freestanding HfO2 membrane with (001) faces and 6 cation layers, derived from the polar oIII polymorph (Pca2_1), polar axis c, 1×2 cell, with 2 × (OH⁻ added on the positive face and H⁺ added on the negative face) per 52 Å² cell
functional: one-shot HSE06 on r2SCAN+rVV10 orbitals and geometries
remark: not checked against measurements; rough, as the bare film leaves this phase
H2O uptake energy of the bare film, normalised to the number of charge pairs placed on its faces (negative if favourable): -0.639 eV

freestanding ZrO2 membrane with (001) faces and 3 cation layers, derived from the polar oIII polymorph (Pca2_1), polar axis c, with 1 × (OH⁻ added on the positive face and H⁺ added on the negative face) per 27 Å² cell
functional: HSE06 on r2SCAN+rVV10 geometries
remark: not checked against measurements; rough, as the bare film leaves this phase
H2O uptake energy of the bare film, normalised to the number of charge pairs placed on its faces (negative if favourable): -0.344 eV

freestanding Hf0.5Zr0.5O2 membrane with (011) faces and 12 cation layers, derived from the polar oIII polymorph (Pca2_1), polar axis c, Hf and Zr in alternate planes, with 1 × (F⁻ added on the positive face and O replaced by F on the negative face) per 37 Å² cell
functional: r2SCAN on r2SCAN+rVV10 geometries
remark: not checked against measurements; rough, as the bare film leaves this phase
per-pair energy of placing charges on the bare film's surfaces by reaction with HF and elimination of H2O (negative means energetically favourable): -2.606 eV